Computed values

Task: estimate the one-shot HSE06 on r2SCAN+rVV10 orbitals and geometries result for C2/m β-Ga2O3 as a free-standing (-201) film of 2 cation layers (orientation given in the axes of a 12.2 × 3.0 × 5.8 Å cell, both faces clean) (remark: not checked against measurements; the film left that phase as it relaxed, and what it became depends on the search; the k-mesh can miss a band edge).
Answer: IE (higher-E_vac face) 9.15 eV, ionization potential (IP) at the face with the lower vacuum level 7.88 eV, electron affinity Eea of the termination with the higher vacuum energy 5.31 eV, electron affinity of the surface with the lower vacuum level 4.05 eV and computed Eg (counting any surface states) 3.8 eV

Q: What does r2SCAN+rVV10 give for an isolated slab with 8 metal-atom layers built from bulk ferroelectric Pca21 HfO2 in the (101) orientation (polar axis [001], (1×2) surface cell of 73 Å² with 3 × (OH⁻ adsorbed on the P+ surface, H⁺ on the P− surface)) (remark: not checked against measurements; sensitive to the arrangement of H; the k-mesh can miss a band edge)?
A: The ionization potential of the positively poled surface is 6.26 eV, the ionization energy of the negative polar surface is 5.43 eV, the electron affinity (positive polarization face) is 2.48 eV, the electron affinity of the negative polar surface is 1.65 eV and the computed Eg (counting any surface states) is 3.8 eV.

Q: What does one-shot HSE06 on r2SCAN+rVV10 orbitals and geometries give for a substrate-free film of 8 cation planes cut parallel to (100) from a halite-type MgO crystal (Fm-3m) (double-sided adsorption, 2 NH3 per side per (2×2) cell of 35 Å²) (remark: this method missed its lab check; sensitive to the arrangement of H; the k-mesh can miss a band edge)?
A: The average bulk-referenced IP of the two surfaces is 4.33 eV.

Q: What does one-shot HSE06 on r2SCAN+rVV10 orbitals and geometries give for a free-standing HfO2 slab (parent phase: tetragonal P42/nmc, orientation: (101), cation layers: 6) (indexed using lattice parameters 3.6, 3.6 and 5.2 Å, nothing adsorbed, 1 Ba-for-Hf substitution(s) with 1 O vacancy per 45 Å² cell, dopants at the film center) (remark: not checked against measurements; includes the doped film's leaving its phase; the k-mesh can miss a band edge)?
A: The IE (higher-E_vac face) is 7.26 eV, the ionization potential (IP) at the face with the lower vacuum level is 7.15 eV, the electron affinity Eea of the termination with the higher vacuum energy is 1.85 eV, the electron affinity of the surface with the lower vacuum level is 1.74 eV and the computed Eg (counting any surface states) is 5.4 eV.

Task: estimate the r2SCAN+rVV10 result for a freestanding corundum-type Al2O3 (α phase, R-3c) nanosheet with (01-12) faces and a thickness of 8 cation layers (indexing cell: 4.8 × 4.8 × 13.0 Å, adsorbate: O (as peroxide), coverage per face: 1 O per 24 Å² cell) (remark: not checked against measurements; the k-mesh can miss a band edge).
Answer: mean IE of the two faces 7.33 eV, electron affinity averaged over both surfaces 2.99 eV and computed Eg (counting any surface states) 4.3 eV

Q: What does r2SCAN+rVV10 give for an isolated TiO2(001) slab of 6 cation layers cleaved from bulk anatase (I41/amd) (double-sided adsorption, 6 H2O per side per (2×2) cell of 57 Å²) (remark: not checked against measurements; some molecules are loosely bound and turn easily; sensitive to the arrangement of H; the k-mesh can miss a band edge)?
A: The IE (higher-E_vac face) is 6.20 eV, the ionization potential (IP) at the face with the lower vacuum level is 6.13 eV, the electron affinity Eea of the termination with the higher vacuum energy is 3.74 eV, the electron affinity of the surface with the lower vacuum level is 3.67 eV and the computed Eg (counting any surface states) is 2.5 eV.

Q: What does one-shot HSE06 on r2SCAN+rVV10 orbitals and geometries give for an isolated slab with 2 metal-atom layers built from bulk ferroelectric Pca21 Hf0.5Zr0.5O2 in the (001) orientation (pristine surfaces, after in-plane lattice relaxation, polar axis [001], Hf and Zr occupying alternate planes, areas and face polarity assigned from the unrelaxed cut) (remark: not checked against measurements; the film left that phase as it relaxed, and what it became depends on the search; the k-mesh can miss a band edge)?
A: The ionization potential of the positively poled surface is 9.44 eV, the ionization energy of the negative polar surface is 9.44 eV, the electron affinity (positive polarization face) is 2.85 eV, the electron affinity of the negative polar surface is 2.85 eV and the computed Eg (counting any surface states) is 6.6 eV.

Q: What does r2SCAN+rVV10 give for a vacuum-separated ZrO2 (100) slab containing 6 cation layers and constructed from the monoclinic structure (space group P21/c) (H2O adsorbed on both faces, 1 per 28 Å² on each) (remark: the same calculation in HSE06 missed its lab check; sensitive to the arrangement of H; the k-mesh can miss a band edge)?
A: The average bulk-referenced IP of the two surfaces is 6.92 eV.

Q: What does one-shot HSE06 on r2SCAN+rVV10 orbitals and geometries give for a freestanding (0001)-oriented film of wurtzite AlN (P63mc, 3 cation layers thick) (bare, faces named by its polarization as cut) (remark: not checked against measurements; the film left that phase as it relaxed, and what it became depends on the search; the k-mesh can miss a band edge)?
A: The ionization potential of the positively poled surface is 6.41 eV, the ionization energy of the negative polar surface is 6.41 eV, the electron affinity (positive polarization face) is 1.29 eV, the electron affinity of the negative polar surface is 1.29 eV and the computed Eg (counting any surface states) is 5.1 eV.

Q: What does one-shot HSE06 on r2SCAN+rVV10 orbitals and geometries give for a free-standing (11-20) film of 10 cation layers cut from wurtzite (P63mc) ZnO (bare) (remark: not checked against measurements; the k-mesh can miss a band edge)?
A: The mean IE of the two faces is 7.31 eV, the electron affinity averaged over both surfaces is 4.53 eV and the computed Eg (counting any surface states) is 2.8 eV.

Q: What does one-shot HSE06 on r2SCAN+rVV10 orbitals and geometries give for a freestanding (11-20)-oriented film of wurtzite GaN (P63mc, 10 cation layers thick) (HF adsorbed on both faces, 1 per 29 Å² on each) (remark: this method missed its lab check; sensitive to the arrangement of H; the k-mesh can miss a band edge)?
A: The average bulk-referenced IP of the two surfaces is 7.56 eV.

Task: estimate the one-shot HSE06 on r2SCAN+rVV10 orbitals and geometries result for a free-standing (101) film of 6 cation layers cut from tetragonal (P42/nmc) ZrO2 (indexed on a 3.6 × 3.6 × 5.2 Å cell, bare, doped with 2 Y for Zr and 1 O vacancy per 45 Å² cell, dopants in the middle layers) (remark: not checked against measurements; the doped film is only metastable; the k-mesh can miss a band edge).
Answer: IE (higher-E_vac face) 7.88 eV, ionization potential (IP) at the face with the lower vacuum level 7.83 eV, electron affinity Eea of the termination with the higher vacuum energy 2.41 eV, electron affinity of the surface with the lower vacuum level 2.35 eV and computed Eg (counting any surface states) 5.5 eV